Simulation summary

When the production of NH2⁻ plus TaCl by dissociative attachment of a free electron to vapor-phase TaCl(NH2) is calculated with PBE0-D3(BJ)//ωB97X-D3(BJ) (remark: not checked against measurements; a ground state's spin is unsure), the thermodynamic threshold energy at 0 K is 4.11 eV.
When a substitutional Al impurity at the Zr site (Al_Zr) in monoclinic ZrO2 (charge 0, spin 1/2, about C1 symmetry, nucleus: O with 1 Al at 1.86 Å and 2 Zr at 2.04 to 2.16 Å, 2.68 Å from the atom with the most spin) is calculated with DD-PBE0 on HSE06 geometries (remark: a lower, rearranged state exists), the a_iso(¹⁷O) is -6.05 MHz, the ¹⁷O anisotropic HFCC A_aniso (A∥ = A_iso + 2A_aniso) is -6.10 MHz, the oxygen-17 quadrupole coupling constant (QCC) is -0.98 MHz and the Voronoi atomic spin population ρ is 0.034 electrons.